DFT results

Q: What does rMGGAC give for Fe4Pt3Mn in Pmmm, orthorhombic?
A: The computed band gap is 0.0 eV.